* AgAu$_6$ (P4/mmm, no. 123): r²SCAN worst-axis ρ$_{0λ}$ 17.4 ×10⁻¹⁶ Ω m²
* La$_3$Ga$_{11}$ (Immm, no. 71): r²SCAN worst-axis ρ$_{0λ}$ 23.0 ×10⁻¹⁶ Ω m²
* MnRhCu$_2$ (P4/mmm, no. 123): r²SCAN worst-axis ρ$_{0λ}$ 18.1 ×10⁻¹⁶ Ω m²
* Sc4GaTe2Se (P2/m): r²SCAN worst-axis ρ$_{0λ}$ 30.8 ×10⁻¹⁶ Ω m²
* YSc$_3$Rh$_2$ (Pmc2$_1$, no. 26): r²SCAN worst-axis ρ$_{0λ}$ 32.2 ×10⁻¹⁶ Ω m²
* YSc$_2$Ga$_2$ (P4/mbm, no. 127): r²SCAN worst-axis ρ$_{0λ}$ 48.3 ×10⁻¹⁶ Ω m², current spin polarization -15 %
* ZrRuGa$_2$ (P2$_1$/m, no. 11): r²SCAN worst-axis ρ$_{0λ}$ 30.9 ×10⁻¹⁶ Ω m²
* Y$_4$RhIr$_3$ (P4/mmm, no. 123): r²SCAN worst-axis ρ$_{0λ}$ 25.4 ×10⁻¹⁶ Ω m², current spin polarization 11 %